DFT results

Q: What does r2SCAN give for CrPd3 [I4/mmm] (at 2.5 GPa)?
A: The DOS near EF (about ±0.2 eV) is 1.218 states/eV per atom, the spin polarization ratio near the Fermi energy is 67.61 % and the largest atomic spin magnetic moment is 3.490 μ_B.